First-principles data

Within r2SCAN+rVV10 on rescaled rev-vdW-DF2 geometries, Si/Ti-terminated C54-TiSi2(131) with one Si atom 2.8 Å below the surface replaced by Mo (axis convention a < b < c) (remark: the same calculation in rev-vdW-DF2 missed its lab check on pure metals) is found to have a reaction energy ΔE for host + Mo(s) → Mo-substituted host + Si(s) of 1.29 eV and a segregation energy relative to the equivalent site 4.6 Å below the surface (negative if this site is favored) of -0.47 eV.
Within RPBE on rescaled rev-vdW-DF2 geometries, one substitutional Nb at a first-layer Si site on Mo/Si-terminated MoSi2(110) in its tetragonal form (remark: the same calculation in rev-vdW-DF2 missed its lab check on pure metals) is found to have a reaction energy ΔE for host + Nb(s) → Nb-substituted host + Si(s) of 0.26 eV and a segregation energy relative to the equivalent site 4.5 Å below the surface (negative if this site is favored) of -1.99 eV.
one H atom in Ru(10-11) (substitutional site, top surface layer) (side-of-vacancy site for H, vacancy formation energy included) was studied in BEEF-vdW on rescaled rev-vdW-DF2 geometries (remark: the same calculation in rev-vdW-DF2 missed its lab check on pure metals), where its energy to substitute H for Ru, with H from ½ H2(g) and Ru returned to Ru(s) equals 0.58 eV and its segregation energy relative to the equivalent site 4.4 Å below the surface (negative if this site is favored) equals -2.09 eV.